* (0 0 1)-oriented perovskite ScCrO3 surface, 10.0 Å film: HSE (remark: not the ground state) net magnetization 0.60 μB per atom
* BaSr (space group P-3m1): MS0 (remark: doubtful: it includes the strain energy of another functional's geometry) ΔE_f 0.03 eV per atom
* (0001)-oriented PtCu3 surface (space group P63/mmc), 8.4 Å film: r²SCAN average nearest-neighbor distance ⟨d_NN⟩ 2.570 Å, distance between the top and bottom atomic planes of the slab 6.339 Å, minimum nearest-neighbour distance 2.555 Å
* Sc8Ni6InSn (space group P2/m): LDA near-Fermi-level density of states (DOS, window half-width ≈ 0.4 eV) 0.727 states/eV per atom
* (0 1 0)-oriented HfZr2TiN2 surface (space group Amm2), 11.4 Å film: GGA-PBEsol average nearest-neighbor distance ⟨d_NN⟩ 2.153 Å, distance between the top and bottom atomic planes of the slab 10.43 Å, minimum nearest-neighbour distance 2.078 Å
* YHfN2 (space group R-3m), (11-20) surface, 4.9 Å film: MVS WF 2.67 eV
* γ-PdCl2, atomically thin sheet, 1 layer: rVV10 cleavage energy 0.32 J/m2
* (11-20)-oriented NiRhF6 surface (space group P312), 9.5 Å film: GGA-PBEsol surface energy γ 0.97 J/m2
* PdNi2Au3Sn6 (space group P-3m1): PET-OMat-S (machine-learned potential) (remark: without LO-TO splitting) maximum zone-center phonon frequency (no LO-TO splitting) 221 cm-1
* NiAs-type SnCu (space group P63/mmc), As substituting for Cu, 12.5% As: HSEsol near-Fermi-level density of states (DOS, window half-width ≈ 0.4 eV) 0.311 states/eV per atom
* Hf4MoC3N2 (space group R-3m), O_{N} defect, 1 in 6: GGA-PBEsol near-Fermi-level density of states (DOS, window half-width ≈ 0.4 eV) 0.274 states/eV per atom
* Sr2ScRuO6 (space group C2/m), V_{Sr} (q = 0) defect, 30-atom cell: TASK (remark: not the ground state) net spin magnetic moment per cell 7 μ_B, largest local magnetic moment (spin contribution) 1.749 μ_B
* NbNi2Te2Se (space group P21/m), atomically thin sheet, 2 layers: HSE03+SOC computed band gap 0.00 eV
* (0 0 1)-oriented Ag2ClF2 surface (space group Fddd), 9.5 Å film: r²SCAN surface energy γ 0.26 J/m2
* In5N2PAs2 (space group R3m), (11-20) surface, 7.9 Å film: PET-OMAD-S (machine-learned potential) surface energy γ 0.41 J/m2
* ZnSiO3 (space group Pnma), V_{Si} (q = 0) defect, 40-atom cell: GGA-PBEsol net spin magnetic moment per cell 1.945 μ_B, largest local magnetic moment (spin contribution) 0.124 μ_B